Computed values

CrSiTe3 (R-3), sheet, 2 layers by LDA (remark: doubtful: the k-points may have missed a band edge, or a crossing of bands) => electron affinity (EA) 4.71 eV
TiHf3N4 (C2/m) by WC => electronic density of states near the Fermi level (within about 0.4 eV) 0.356 states/eV per atom
Ta3V2S8 (C2/m) by PET-OMat-S (machine-learned potential) => E_form -0.98 eV/atom
ScAg2Sb (P4/mmm), neutral Sb-on-Sc antisite, 32-atom cell by r2SCAN+SOC => electronic density of states near the Fermi level (within about 0.4 eV) 0.301 states/eV per atom
CsK2CoO2 (I4/mmm), neutral Cs vacancy, 30-atom cell by r2SCAN => calculated maximum gap around the Fermi energy 1.268 eV, calculated energy separation between the highest filled and lowest empty states 0.000 eV
AlTa5Si2 (Fmmm), Pb_Al, sublattice concentration 1/4 by rMS-RPBEl (remark: doubtful: it includes the strain energy of another functional's geometry) => ΔE_sub 1.93 eV
(10-10) SnFe5 surface (P-3m1), slab thickness = 10.6 Å by PBEsol => work function Φ 4.22 eV
GaNi2Ti (P4/mmm), neutral Vac_Ti, 32 atoms/cell by PBEsol => electronic density of states near the Fermi level (within about 0.4 eV) 0.769 states/eV per atom
(10-10) Co5Mo surface (P-62m), slab thickness = 3.8 Å by r2SCAN+rVV10 => work function Φ 4.50 eV
MnCo7 (Fm-3m), neutral Co-on-Mn antisite, 32-atom cell by r2SCAN => electronic density of states near the Fermi level (within about 0.4 eV) 0.664 states/eV per atom, spin polarisation near the Fermi level -57.81 %, net magnetic moment of the simulation cell (spin only) 62.93 μ_B, maximum local spin moment 3.437 μ_B
BiYO4 (P2/c), S_O (next to 1 Bi and 2 Y), sublattice concentration 1/16 by BEEF-vdW (remark: doubtful: the cells may differ in a second way, such as a distortion that only some of them made, so their differences needn't come from the stated change) => calculated maximum gap around the Fermi energy 2.879 eV, calculated energy separation between the highest filled and lowest empty states 0.287 eV
(101) NiPtTa4 surface (P4/mcc), slab thickness = 3.9 Å by PBEsol => electronic density of states near the Fermi level (within about 0.2 eV) 1.181 states/eV per atom